Calculated properties

* KCuTe [P-6m2], (11-20) surface, 6.6 Å film: SevenNet-l3i5 (machine-learned potential) E_surf 0.33 J m-2
* Y6As5Bi (0 1 0) surface [C2/m, No. 12], 6.2 Å thick film: DFT (r2SCAN) electronic density of states near the Fermi level (within about 0.2 eV) 0.366 states/eV per atom
* Al4Nb3C6 [R-3m], neutral Al-on-Nb antisite (site 1 of 2), 52-atom cell, from the pure elements: optB88-vdW (remark: doubtful: it includes the strain energy of another functional's geometry) formation enthalpy 2.11 eV
* Hg4SSe3 [Pmn21, No. 31], Cl replacing Se (site 1 of 2), 1 of 12 replaced: hybrid DFT (HSE06) substitution energy E_sub -0.05 eV
* ScAgZrS4 [Imma, No. 74], neutral S vacancy defect (next to 1 Ag, 1 Sc and 2 Zr), pure-element reservoirs, 28-atom supercell: optB88-vdW (remark: doubtful: it includes the strain energy of another functional's geometry) formation enthalpy 3.30 eV
* La2O (1 1 0) surface [P4/mmm, No. 123], 5.1 Å thick film: DFT (r2SCAN) electronic density of states near the Fermi level (within about 0.2 eV) 0.815 states/eV per atom
* LaAl [Cmcm], Ga substituting for Al (10-fold site), 1 in 16: r2SCAN+SOC (remark: doubtful: it includes the strain energy of another functional's geometry) substitution energy E_sub -0.46 eV
* Mg3Zn8Ga [Cm, No. 8]: DFT (LDA) electronic density of states near the Fermi level (within about 0.4 eV) 0.273 states/eV per atom
* MgZnGa [C2/m, No. 12]: DFT (r2SCAN) electronic density of states near the Fermi level (within about 0.2 eV) 0.271 states/eV per atom
* SrPd4Si4 [I4/m], (101) surface, 8.0 Å film: DFT (r2SCAN) E_surf 1.25 J m-2
* GaAl3P3Bi [R3m]: GFN1-xTB (tight binding) volume 24.9 Å3/atom
* Hf3PtS8, neutral antisite Pt on the Hf sublattice (site 1 of 2) in a sheet, simulation box of 36 atoms: optPBE-vdW conduction band minimum below the vacuum level 5.13 eV
* CaY3 [P63/mmc, No. 194]: r2SCAN-L (remark: doubtful: it includes the strain energy of another functional's geometry) formation energy 0.11 eV per atom
* Cu3Au-type Pt3Sn, Mo replacing Sn, 1 of 8 replaced: optPBE-vdW electronic density of states near the Fermi level (within about 0.4 eV) 0.530 states/eV per atom, electron spin polarization in an energy window around EF 11.77 %, net spin magnetisation per cell 1.159 μ_B, max. atomic spin moment ms 0.736 μ_B
* gamma-Ni2SiO4, Li replacing Si, 1 of 4 replaced: EV93 net spin magnetisation per cell 13 μ_B, max. atomic spin moment ms 1.513 μ_B
* In3Ga3P2Sb4 [Cm, No. 8], neutral antisite Sb on the Ga sublattice (next to 2 P and 2 Sb), pure-element reservoirs, 36-atom supercell: DFT (r2SCAN) formation enthalpy 1.06 eV